Computed values

* (0001)-oriented InSiTe surface (space group No. 166), Te-terminated, with In beneath, from the bulk band edges: hybrid DFT (HSE06) CBM depth below vacuum 4.1 eV
* (110)-oriented GaZn2CuTe4 surface (space group No. 121), CuGaTe2-terminated, with Zn2Te2 beneath, from the bulk band edges: hybrid DFT (HSE06) CBM depth below vacuum 3.6 eV
* (10-1)-oriented Mo2DyCsO8 surface (space group No. 13), terminated by a half layer of O, with O beneath, from the bulk band edges: hybrid DFT (HSE06) (remark: 4f levels left out) CBM depth below vacuum 3.5 eV
* (0001)-oriented Sb2Se3 surface (space group No. 167), Sb-terminated, with 3 Se beneath, from the bulk band edges: r2SCAN+rVV10 CBM depth below vacuum 4.5 eV; vs experiment: Sb2Se3 (Pnma): electron affinity 4.15 eV
* SrCr2(P2O7)2 (space group P-1), (-112) surface, ending in O over half a plane of O and O, from the bulk band edges: r2SCAN+U CBM depth below vacuum 5.0 eV
* Sr6CaSn(BO3)6 (space group R-3), (10-11) surface, ending in Sr over 2 O, from the bulk band edges: DFT (r2SCAN) CBM depth below vacuum 0.2 eV
* (1-11)-oriented SnAu2F8 surface (space group No. 2), F-terminated, with F and AuF beneath, from the bulk band edges: r2SCAN+rVV10 CBM depth below vacuum 7.1 eV
* (001)-oriented NbGaSr2O6 surface (space group No. 87), GaNbO4-terminated, with Sr2O2 beneath, from the bulk band edges: hybrid DFT (HSE06) CBM depth below vacuum 2.1 eV
* (001)-oriented Zr8Y2O19 surface (space group No. 115), O-terminated, with Zr, O and O beneath, from the bulk band edges: DFT (r2SCAN) CBM depth below vacuum 4.9 eV
* (0001)-oriented GaLiRb2F6 surface (space group No. 166), terminated by a half layer of Li, with RbF3 beneath, from the bulk band edges: hybrid DFT (HSE06) CBM depth below vacuum -0.9 eV
* (102)-oriented SnBeAg2Se4 surface (space group No. 82), Se-terminated, with Ag2BeSnSe2 beneath, from the bulk band edges: hybrid DFT (HSE06) CBM depth below vacuum 4.7 eV
* (11-20)-oriented SrAs surface (space group No. 189), Sr-terminated, with 2 Sr and 6 As beneath, from the bulk band edges: r2SCAN+rVV10 CBM depth below vacuum 1.5 eV
* (011)-oriented ZnSb2F12 surface (space group No. 2), F-terminated, with F and F beneath, from the bulk band edges: hybrid DFT (HSE06) CBM depth below vacuum 5.9 eV
* (110)-oriented double perovskite NbTmBa2O6 surface, terminated by 2 O, with Ba2TmNbO2 beneath, from the bulk band edges: DFT (r2SCAN) (remark: 4f levels left out) CBM depth below vacuum 2.5 eV
* (11-20)-oriented AgLa3GeS7 surface (space group No. 173), La-terminated, with S beneath, from the bulk band edges: DFT (r2SCAN) CBM depth below vacuum 2.2 eV
* (111)-oriented NdHO surface (space group No. 129), H2O2-terminated, with 4 Nd beneath, from the bulk band edges: DFT (r2SCAN) (remark: 4f levels left out) CBM depth below vacuum 1.9 eV
* Zr2Pd2GaBi (space group I-42d), (110) surface, ending in Zr2Pd2GaBi over Zr2Pd2GaBi, from the bulk band edges: hybrid DFT (HSE06) CBM depth below vacuum 3.6 eV
* (110)-oriented Ga2InAg3Se6 surface (space group No. 82), Se-terminated, with Ag3Ga3Se4 beneath, from the bulk band edges: r2SCAN+rVV10 CBM depth below vacuum 5.0 eV
* (001)-oriented MnRbP2O7 surface (space group No. 14), terminated by a half layer of O, with O, Rb, P, PO, O, Mn2O6, O, PO, P, Rb, O and 2 O beneath, from the bulk band edges: r2SCAN+U CBM depth below vacuum 5.7 eV
* MgZnSe2 (space group Cm), (30-1) surface, ending in MgZnSe2 over MgZnSe2, from the bulk band edges: r2SCAN+rVV10 CBM depth below vacuum 3.8 eV
* (10-11)-oriented β-Be3N2 surface, terminated by a half layer of N, with 2 Be beneath, from the bulk band edges: DFT (r2SCAN) CBM depth below vacuum 1.1 eV
* (10-11)-oriented ZrBa4O6 surface (space group No. 167), Ba-terminated, with O beneath, from the bulk band edges: DFT (r2SCAN) CBM depth below vacuum 0.4 eV
* (110)-oriented cubic GeV4S8 surface, S-terminated, with a half layer of S and V beneath, from the bulk band edges: DFT (r2SCAN) CBM depth below vacuum 5.2 eV
* (210)-oriented NaCl-type BaSe surface, terminated by a half layer of BaSe, with BaSe beneath, from the bulk band edges: r2SCAN+rVV10 CBM depth below vacuum 2.3 eV; vs experiment: BaSe (cubic, Fm-3m): electron affinity 0.95 eV (298 K)